First-principles data

compound	symmetry	method	real permittivity ε′ at 633 nm	optical dielectric constant (imaginary part, 633 nm)
Gd$_{2}$Pt	Pnma	r²SCAN	-2.3	16